{"compound": "hexagonal La2O3", "system": "+3% biaxial strain in the (0001) plane", "method": "HSE06@PBE", "calculated band gap [eV]": 5.36, "observed": "unstrained La2O3 (P-3m1): band gap 6.0 eV (approximate)"}
{"compound": "tetragonal Th2Al", "space_group": "I4/mcm, tetragonal", "method": "DFT (r2SCAN)", "lowest optical phonon at the zone centre (negative if imaginary) [cm⁻¹]": 73.22}